Simulation summary

r2SCAN-D4//ωB97X-D3(BJ) gives the gas-phase dissociative electron attachment e⁻ + Ir(hfac)(cod) → Ir(hfac)⁻ + cod (cod: 1,5-cyclooctadiene, hfac: hexafluoroacetylacetonato) (remark: not checked against measurements) a thermochemical threshold energy at 0 K of 3.41 eV.

r2SCAN+rVV10 gives the band of the rock of CH2 bonded to C and S (mixed with the rock of CH3 bonded to C; one mode per cell) at the reacting site after the step EtSH → SEt* + H* (EtSH dissociates at a bond to H) on Ru(0001) (clean) (computational cell 1.0 nm² in area) (remark: not checked against measurements; the product may have lower forms) an infrared intensity (per cell, field normal to the surface) of 0.0 km/mol.

ωB97M-V without VV10//ωB97X-D3(BJ) gives gaseous GaMe2(NCO) (name: (isocyanato)dimethylgallium) (remark: not checked against measurements) a mean static electronic polarizability of 11.0 Å³.

DFT (PBEsol) predicts that C(i) diffusion in ordered Hf0.5Zr0.5O2 (Pc, No. 7) (an ordered alloy, path: the lowest for long-range travel along one line, charge +4) (remark: not checked against measurements) has a migration barrier of 0.89 eV.